Calculated properties

formula, system, method, remark, off-normal tilt of the molecular chains [deg]
clean Mo(110) single-crystal surface, "ordered monolayer of the sulfonic acid C10H5F17O3S (R-SO3H → RSO3* + ½ H2, R = 1H,1H,2H,2H-perfluorodecyl), 2.38 molecules per square nanometre, with 1 in the computational cell", rev-vdW-DF2, this kind of calculation missed its lab check; such tilts were far too large, 57